Simulation summary

Compound; Symmetry; Case; Functional; Remark; Energy relative to the P3m1 order with 20% unlike pairs [meV/atom]
ordered HfS0.5Se0.5Te; No. 156; P3m1 order with 30% unlike pairs; PW91; doubtful: it includes the strain energy of another functional's geometry; 5.909
Ge2BiAsTe5; No. 156; P3m1 order with 40% unlike pairs; HSEsol; doubtful: it includes the strain energy of another functional's geometry; 3.342